{"compound": "hexagonal La2In2I", "space_group": "No. 194", "method": "linear response in PBEsol", "electron-phonon coupling λ": 0.31}
{"compound": "monoclinic Tl5O2Cl", "space_group": "No. 6", "method": "HSE", "theoretical least direct gap [eV]": 1.30, "density [g/cm³]": 8.26, "energy above competing phases [meV/atom]": 53}
{"compound": "tetragonal Y2MgGa2", "space_group": "No. 127", "method": "r²SCAN", "volume [Å³ per atom]": 23.3}
{"compound": "Li4P2O7", "space_group": "P-1", "method": "r²SCAN", "shear modulus [GPa]": 32, "Young's modulus [GPa]": 82}
{"compound": "monoclinic TaSeS", "space_group": "No. 11", "method": "r²SCAN", "share of sunlight that a flat surface absorbs [%]": 55, "transmittance of daylight through a film 200 nm thick [%]": 1}
{"compound": "rhombohedral InSb2Te", "space_group": "No. 166", "system": "wavelength: 532, thickness: 10", "method": "PBE, for the best-conducting or the mean polarisation", "energy of the lowest plasmon for the best-conducting or the mean polarisation [eV]": 4.87}
{"compound": "Ba3SrPd2", "space_group": "P-3m1", "method": "GGA-PBEsol", "formation energy [eV per atom]": -0.39}
{"compound": "cubic K2LiAlH6", "space_group": "No. 225", "method": "r2SCAN+rVV10", "volume [Å³ per atom]": 11.6}